DFT results

the second transition state in the aqueous cleavage of the Ga-O bond of Ga(OH)2(H2O)-OGa(OH)2(H2O) (a cluster model of Ga2O3) by H3PO4, 3 further explicit waters, etchant at 1 mol/L, a path on which the metal first binds the new group; at this point: Ga-O breaks by B3LYP-D4/C-PCM => Ga–O distance to the leaving group 2.689 Å, modulus of the imaginary frequency ω_i 54 cm-1